DFT results

Mg7HgO8 (Pmmm, #47) / GGA-PBEsol / ΔE_f: -2.43 eV/atom